Simulation summary

Compound, Symmetry, Case, Method, Remark, Result
Pd2AuCu3, P4/mmm, -, MACE-MPA-0 (machine-learned potential), without LO-TO splitting, highest phonon wavenumber at q = 0 (without LO–TO splitting) 196 cm⁻¹
CaCd2ZnSe4, R3m, P = 2 GPa, evGW0@PBEsol, -, theoretical bandgap energy 1.84 eV
Co4Ga3Ge, P4/mmm, +0.5% uniaxial strain along [110], r²SCAN, -, lowest zone-center optical phonon frequency (negative if imaginary) 67.12 cm⁻¹
Cu2ZnAl, Fm-3m, on the lattice of Ir2ZnAl, HSEsol, -, average DOS within approximately ±0.2 eV of the Fermi level 0.148 states/eV per atom